DFT results

Crystal & Symmetry & System & Method & Surface formation energy [J m⁻²] \\
\hline
TaW & C2/m & (001) surface, ending in half a plane of Ta over Ta and W & r2SCAN & 3.38 \\
(010) LaSn$_{2}$ surface & #65 & terminated by Sn over La & r2SCAN & 0.71 \\